formula  theory  ∂Eg/∂p [meV/GPa]  calculated hydrostatic deformation potential of the gap (dE_g/dlnV) [eV]  calculated volume deformation potential of the minimum direct band gap [eV]  slope of ln(magnetic moment) vs. ln(volume)  bulk modulus B [GPa]
half-Heusler GdPdBi  r2SCAN+rVV10  1.0  -0.09  -6.31  0.03  88.5